{"formula": "(100) Pd₈AgZn₂ surface", "sg": "#12", "case": "film thickness 13.1 Å", "xc": "r2SCAN+SOC", "average DOS within approximately ±0.2 eV of the Fermi level [states/eV per atom]": 0.749}
{"formula": "(10-11) W₆Fe₇ surface", "sg": "#166", "case": "film thickness 4.0 Å", "xc": "r²SCAN", "average DOS within approximately ±0.2 eV of the Fermi level [states/eV per atom]": 0.726, "spin polarisation in the vicinity of the Fermi level [%]": -24.75, "maximum local spin moment [μB]": 3.110}
{"formula": "(100) BaZnAl₃ surface", "sg": "#119", "case": "film thickness 13.4 Å", "xc": "r2SCAN+SOC", "remark": "doubtful: the k-mesh, or the interpolation on it, may be too coarse", "average DOS within approximately ±0.2 eV of the Fermi level [states/eV per atom]": 0.425}
{"formula": "(10-10) MgVN₂ surface", "sg": "#166", "case": "film thickness 4.2 Å", "xc": "PBEsol", "average DOS within approximately ±0.2 eV of the Fermi level [states/eV per atom]": 0.426, "spin polarisation in the vicinity of the Fermi level [%]": 50.04, "maximum local spin moment [μB]": 0.901}
{"formula": "(100) Sn₂SbSe₄ surface", "sg": "#43", "case": "film thickness 6.9 Å", "xc": "PBEsol", "average DOS within approximately ±0.2 eV of the Fermi level [states/eV per atom]": 0.422}
{"formula": "(110) V₃Al surface", "sg": "#123", "case": "film thickness 4.3 Å", "xc": "LDA", "average DOS within approximately ±0.2 eV of the Fermi level [states/eV per atom]": 1.520}
{"formula": "(100) BaRuPF surface", "sg": "#129", "case": "film thickness 10.2 Å", "xc": "EV93", "average DOS within approximately ±0.2 eV of the Fermi level [states/eV per atom]": 0.277}
{"formula": "(11-20) V₄GeSiN₂ surface", "sg": "#187", "case": "film thickness 5.9 Å", "xc": "HSE06", "average DOS within approximately ±0.2 eV of the Fermi level [states/eV per atom]": 0.528}
{"formula": "(100) Pd₅Ag₇ surface", "sg": "#12", "case": "film thickness 12.9 Å", "xc": "PBEsol", "average DOS within approximately ±0.2 eV of the Fermi level [states/eV per atom]": 0.431}
{"formula": "(10-10) IrRh₂Pt surface", "sg": "#166", "case": "film thickness 7.8 Å", "xc": "r²SCAN", "average DOS within approximately ±0.2 eV of the Fermi level [states/eV per atom]": 1.527}
{"formula": "(101) Sc₂Rh₄Pt₂B surface", "sg": "#139", "case": "film thickness 13.8 Å", "xc": "r²SCAN", "average DOS within approximately ±0.2 eV of the Fermi level [states/eV per atom]": 0.911}
{"formula": "(0001) Mg₃YSc₃ surface", "sg": "#176", "case": "film thickness 10.5 Å", "xc": "LDA", "average DOS within approximately ±0.2 eV of the Fermi level [states/eV per atom]": 1.796}
{"formula": "CaNiPN", "sg": "P4/nmm", "case": "(100) surface, 7.2 Å film", "xc": "PBEsol", "average DOS within approximately ±0.2 eV of the Fermi level [states/eV per atom]": 0.435}
{"formula": "BaAsF", "sg": "Cmcm", "case": "(001) surface, 8.7 Å film", "xc": "LDA", "remark": "doubtful", "average DOS within approximately ±0.2 eV of the Fermi level [states/eV per atom]": 0.295}
{"formula": "Fe₆Co", "sg": "#139", "xc": "PBEsol", "average DOS within approximately ±0.2 eV of the Fermi level [states/eV per atom]": 0.809, "spin polarisation in the vicinity of the Fermi level [%]": 33.61, "maximum local spin moment [μB]": 2.589}
{"formula": "Sc2W2C3", "sg": "C2/m", "case": "(001) surface, 10.3 Å film", "xc": "vdW-DF3-opt1", "average DOS within approximately ±0.2 eV of the Fermi level [states/eV per atom]": 0.656}